First-principles data

- gas-phase abstraction TiCpCl3 + GeH3 → TiCpCl2 + GeH3Cl: ωB97X-D3(BJ) activation entropy at 298 K and 1 bar relative to the separated reactants on the doublet surface -156.3 J/(mol K), zero-point vibrational energy contribution to the enthalpy of activation from separated reactants along the doublet path 2.4 kJ mol⁻¹
- gas-phase reaction CoCp2 + C6H5OH → Co(OC6H5)Cp + CpH, second reactant: a molecular model of a phenolic hydroxyl; surface modeled: an oxidised carbon mask, or a resist: ωB97X-D3(BJ) ΔS≠ at 298 K and 1 bar, quartet spin surface, from separated reactants -153.3 J/(mol K), zero-point contribution to the activation enthalpy from separated reactants, quartet path -11.5 kJ mol⁻¹
- the gas-phase protolysis VOCl3 + (CH3)3CNH2 → VO((CH3)3CNH)Cl2 + HCl: ωB97X-D3(BJ) activation entropy at 298 K and 1 bar relative to the separated reactants on the singlet surface -175.6 J/(mol K), zero-point energy correction to the activation enthalpy from separated reactants (singlet pathway) -10.6 kJ mol⁻¹
- gas-phase formation of Hf(CH$_3$O)$_3$(CH$_3$S) and CH$_3$OH from Hf(CH$_3$O)$_4$ and CH$_3$SH by protonolysis: ωB97X-D3(BJ) activation entropy at 298 K and 1 bar relative to the separated reactants on the singlet surface -161.8 J/(mol K), zero-point energy correction to the activation enthalpy from separated reactants (singlet pathway) -0.9 kJ mol⁻¹
- the gas-phase protolysis Nb(N(CH3)2)5 + N2H4 → Nb(N(CH3)2)4(NH2NH) + HN(CH3)2: ωB97X-D3(BJ) activation entropy at 298 K and 1 bar relative to the separated reactants on the singlet surface -199.2 J/(mol K), zero-point energy correction to the activation enthalpy from separated reactants (singlet pathway) 1.0 kJ mol⁻¹
- gas-phase reaction CoCp2 + SiF(OSiH3)3 → CoCpF + Si(OSiH3)3(cyclo[CHCHCHCHCH]), second reactant: a molecular model of a fluoride; surface modeled: silica: ωB97X-D3(BJ) (remark: spin-contaminated) activation entropy at 298 K and 1 bar relative to the separated reactants on the doublet surface -205.6 J/(mol K), zero-point vibrational energy contribution to the enthalpy of activation from separated reactants along the doublet path 4.8 kJ mol⁻¹
- gas-phase abstraction SiH(N(CH3)2)3 + H → SiH(N(CH2)(CH3))(N(CH3)2)2 + H2: ωB97X-D3(BJ) activation entropy at 298 K and 1 bar relative to the separated reactants on the doublet surface -89.5 J/(mol K), zero-point vibrational energy contribution to the enthalpy of activation from separated reactants along the doublet path -5.4 kJ mol⁻¹
- the gas-phase protolysis Si(CH3)(OH)3 + H2O → Si(OH)4 + CH4: ωB97X-D3(BJ) activation entropy at 298 K and 1 bar relative to the separated reactants on the singlet surface -183.5 J/(mol K), zero-point energy correction to the activation enthalpy from separated reactants (singlet pathway) 6.3 kJ mol⁻¹
- gas-phase abstraction Si(CH3)3(N(CH3)2) + CF3 → Si(CH2)(CH3)2(N(CH3)2) + CHF3: ωB97X-D3(BJ) activation entropy at 298 K and 1 bar relative to the separated reactants on the doublet surface -152.1 J/(mol K), zero-point vibrational energy contribution to the enthalpy of activation from separated reactants along the doublet path -11.0 kJ mol⁻¹
- gas-phase abstraction SiH(N(CH3)2)3 + NH2 → SiH(N(CH2)(CH3))(N(CH3)2)2 + NH3: ωB97X-D3(BJ) activation entropy at 298 K and 1 bar relative to the separated reactants on the doublet surface -135.9 J/(mol K), zero-point vibrational energy contribution to the enthalpy of activation from separated reactants along the doublet path -0.2 kJ mol⁻¹
- gas-phase abstraction Pt(MeCp)(CH3)3 + CF3 → Pt(MeCp)(CH2)(CH3)2 + CHF3: ωB97X-D3(BJ) activation entropy at 298 K and 1 bar relative to the separated reactants on the doublet surface -168.8 J/(mol K), zero-point vibrational energy contribution to the enthalpy of activation from separated reactants along the doublet path -10.2 kJ mol⁻¹
- vapor-phase conversion of VOCl$_3$ and SiH(CH$_3$)$_3$ into VH(O)Cl$_2$ and SiCl(CH$_3$)$_3$ by exchange of ligands: ωB97X-D3(BJ) activation entropy at 298 K and 1 bar relative to the separated reactants on the singlet surface -169.8 J/(mol K), zero-point energy correction to the activation enthalpy from separated reactants (singlet pathway) 3.5 kJ mol⁻¹